Computed values

With HSE, we obtain for C in place of O with additional H near the interface of amorphous SiO2 atop amorphous InGaZnO4 in model 2 (3.7 Å into the amorphous InGaZnO4 from interface 1) (remark: one site in one model; shallow levels aren't counted; the passivant doesn't stay bonded at the defect; includes a wider rearrangement of the stack; its depth differs with its charge) an equilibrium charge state over the entire bandgap of amorphous InGaZnO4 of 7 e.